First-principles data

When the (112) surface of Ir3Ge (I4/mcm) is calculated with r2SCAN, the surface energy is 2.44 J/m2. We ran r2SCAN on the (100) surface of Y4ZrRuRhN (Cc) and found that its surface energy is 1.29 J/m2. We ran r2SCAN on the (01-1) Ca6Pd3PtO12 surface (#2) and found that its surface energy is 0.89 J/m2. We ran r2SCAN on the (012) TlBi surface (#11) (remark: perhaps lowered by a distortion) and found that its surface energy is 0.23 J/m2. When the (120) surface plane of NF3 (nitrogen trifluoride) (#62) is calculated with r2SCAN+rVV10, the surface energy is 0.10 J/m2. When the (100) Rb2KAg9Au6 surface (#62) is calculated with r2SCAN, the surface energy is 0.55 J/m2. When the (101) ScMnCo4Al2 surface (#141) is calculated with r2SCAN, the surface energy is 2.30 J/m2. When the (001) Cu2HgTiS4 surface (#111) is calculated with r2SCAN, the surface energy is 0.51 J/m2. We ran r2SCAN on the (011) ordered IrSb2.5As0.5 surface (#12) and found that its surface energy is 1.10 J/m2. When the (100) Y3InAs4 surface (#221) is calculated with r2SCAN, the surface energy is 0.62 J/m2. When the (113) FeNi2Pt surface (#131) is calculated with r2SCAN, the surface energy is 2.20 J/m2. We ran r2SCAN on the (0001) Hf5Al3N surface (#193) and found that its surface energy is 2.11 J/m2. We ran r2SCAN on the (001) bct triiron boride surface and found that its surface energy is 2.68 J/m2. We ran PBEsol on the (001) Y5Zr6NbN12 surface (#123) and found that its surface energy is 1.08 J/m2. When the (011) surface plane of ZrI3 (zirconium triiodide) (#59) is calculated with r2SCAN+rVV10, the surface energy is 0.12 J/m2. When the (331) half-Heusler TiPtGe surface (#216) is calculated with r2SCAN (remark: may be polar), the surface energy is 2.09 J/m2. We ran r2SCAN+rVV10 on the (111) Tl4PdI6 surface (#128) and found that its surface energy is 0.25 J/m2. We ran r2SCAN on the (010) surface plane of CsAlO2 (cesium aluminate) (#64) and found that its surface energy is 0.14 J/m2. When the (213) Ta8MoGa2Sn surface (#131) is calculated with r2SCAN, the surface energy is 2.13 J/m2. We ran r2SCAN on the (10-17) surface of LuScPdB3C3Bi (R3) and found that its surface energy is 1.44 J/m2. We ran r2SCAN+rVV10 on the (100) CdSb2 surface (#33) and found that its surface energy is 0.36 J/m2. We ran r2SCAN+rVV10 on the (211) surface of Ba4HfAs4 (P-43n) (remark: may be polar) and found that its surface energy is 0.89 J/m2. When the (10-11) AgScSe2 surface (#160) is calculated with r2SCAN, the surface energy is 0.46 J/m2. When the (110) Pt2GeP2S surface (#29) is calculated with r2SCAN, the surface energy is 1.58 J/m2.